Task: estimate the rev-vdW-DF2 result for YGaO3 [P4mm] (on the lattice of BiGaO3) (remark: doubtful).
Answer: directionally averaged hole effective mass (harmonic mean) 1.046 m0

Q: What does r2SCAN meta-GGA give for Co4Al3Si [R3] (+3.6% shear strain between [1-100] and [0001])?
A: The average distance from each atom to its closest neighbor is 2.313 Å, the distance from aluminum to the closest atom in its first coordination shell is 2.346 Å and the distance from Al to its farthest first-shell neighbor is 2.860 Å.

Task: estimate the rev-vdW-DF2 result for Ag2Br6Mo [R-3] (ε_[11-20] = +0.5%, uniaxial).
Answer: net spin moment 0.22 Bohr magnetons per atom

Q: What does DFT (PBEsol) give for AlCd3Pt4 [I4/mmm]?
A: The C33 is 242.8 GPa, the C44 is 72.44 GPa, the speed of sound (shear waves, polycrystal) is 2.057 km s⁻¹ and the Debye temperature Θ_D from the average sound velocity is 272.7 K.

Q: What does r2SCAN meta-GGA give for B3V2Zr2 [C2/m]?
A: The mean radius of the first coordination shell around the boron site is 2.255 Å.

Task: estimate the evGW0@r²SCAN result for C16H2Br2F10N4 [P-1].
Answer: calculated electronic band gap 4.87 eV

Q: What does SevenNet-0 (machine-learned potential) give for Ir3Pt4 [Imm2]?
A: The volume is 15.3 Å³/atom.

Task: estimate the vdW-DF2 result for PdNiSi [P4/nmm].
Answer: volume 14.0 Å³/atom

Task: estimate the HSE06+D3(BJ) result for C8H6Se2 [P21/c] (pressurized to 6 GPa).
Answer: calculated smallest valence-to-conduction band gap at the same k-point 2.952 eV

Task: estimate the r2SCAN meta-GGA result for C6HF2N3O6 [C2] (pressurized to 1.5 GPa).
Answer: directionally averaged hole effective mass (harmonic mean) 3.391 m0

Q: What does DFT (PBEsol) give for KLiO4W [I-4]?
A: The static dielectric constant is 4.8.

Task: estimate the HSE06 hybrid DFT result for IrNiSr [Imma] (ε = +1.6% along [100], all other strain components zero).
Answer: calculated electronic band gap 0.00 eV

Task: estimate the HSE06 hybrid DFT result for Ag2Br4KRb5 [C2/m].
Answer: calculated smallest valence-to-conduction band gap at the same k-point 2.310 eV, polycrystalline shear modulus in the Voigt-Reuss-Hill approximation 5.47 GPa, Young's modulus E in the Hill approximation 13.88 GPa, ν_H 0.269, aggregate compressional wave velocity V_P 2.348 km s⁻¹ and speed of sound (shear waves, polycrystal) 1.321 km s⁻¹

Task: estimate the DFT-LDA result for MgZrTe2 [P63/mmc] (at 0.5 GPa) (remark: doubtful: the gap is so narrow that the bands may be inverted).
Answer: directionally averaged hole effective mass (harmonic mean) 0.947 m0

Q: What does r2SCAN meta-GGA give for Ru2TaTi [P4/mmm]?
A: The lattice parameter along the a axis is 4.406 Å, the c-axis lattice parameter is 3.118 Å, the D_calc is 11.82 g/cm^3 and the average distance from each atom to its closest neighbor is 2.699 Å.

Task: estimate the MGGAC result for moganite (O2Si) (ε = +3% along [100], all other strain components zero).
Answer: calculated electronic band gap 6.98 eV
Measurements on unstrained O2Si (phase not stated) find a band gap of 8.8 eV (approximate value).